Simulation summary

Crystal & Symmetry & System & Functional & DFT-RPBE adsorption energy E$_{ad}$ of molecularly adsorbed H$_2$O [eV] \\
\hline
HfTa3C4 & Pm-3m & (100) surface & RPBE & -0.40 \\
Y12Ni6Cd & Im-3 & (110) surface & RPBE & -0.68 \\
intermetallic Ti$_3$MnCo$_4$ (01-18) surface & R-3m, No. 166 & - & RPBE & -0.61 \\
Li (lithium) & Fm-3m, No. 225 & (100) slab & RPBE & -0.49 \\
yttrium hafnium nitride YHf$_2$N$_3$ & P-3m1, No. 164 & (10-12) slab & RPBE & -0.48 \\
rock-salt zirconium carbide (100) surface & Fm-3m, No. 225 & - & RPBE & -0.34 \\
intermetallic ScAg$_2$In (110) surface & Fm-3m, No. 225 & - & RPBE & -0.66 \\
intermetallic Na$_{15}$Sn$_4$ (110) surface & I-43d, No. 220 & - & RPBE & -0.58 \\
intermetallic La$_2$Cu$_2$Ga (001) surface & Immm, No. 71 & - & RPBE & -0.56 \\
cobalt zinc silicide Co$_2$ZnSi & P4/mmm, No. 123 & (102) slab & RPBE & -0.07 \\
rock-salt titanium carbide (100) surface & - & - & RPBE & -0.24 \\
intermetallic Zr$_2$Fe$_3$Al (0001) surface & P6$_3$/mmc, No. 194 & - & RPBE & -0.58 \\